Q: What does DFT (r2SCAN) give for rhombohedral LaMoN3 in R-3?
A: The shear modulus G is 51 GPa and the elastic modulus (E) is 136 GPa.

Q: What does DFT (r2SCAN) give for tetragonal beryllium fluoride (BeF2) in I-42d?
A: The shear modulus G is 16 GPa and the elastic modulus (E) is 33 GPa.

Task: estimate the DFT (r2SCAN) result for zinc-blende silicon carbide.
Answer: shear modulus G 203 GPa and elastic modulus (E) 469 GPa
Experimentally, SiC (F-43m) has a shear modulus of 168 GPa (β, single crystal, unrelaxed, resolved on {111}<110> slip system, from measured elastic constants) and a Young's modulus of 460 GPa (β, single crystal, nanoindentation).

Task: estimate the r2SCAN+rVV10 result for monoclinic CaTe4Y2 in P2/m.
Answer: shear modulus G 25 GPa and elastic modulus (E) 60 GPa

Q: What does DFT (r2SCAN) give for hexagonal ordered Zr0.75Ti0.25B2 in P6/mmm?
A: The shear modulus G is 242 GPa and the elastic modulus (E) is 548 GPa.

Q: What does DFT (r2SCAN) give for monoclinic AlF7Se in Cc?
A: The shear modulus G is 8 GPa and the elastic modulus (E) is 21 GPa.

Q: What does DFT (r2SCAN) give for tetragonal Fe16Nb15Sb16 in P-42m?
A: The shear modulus G is 79 GPa and the elastic modulus (E) is 203 GPa.

Task: estimate the DFT (r2SCAN) result for cubic Be6NP3 in Ia-3.
Answer: shear modulus G 78 GPa and elastic modulus (E) 189 GPa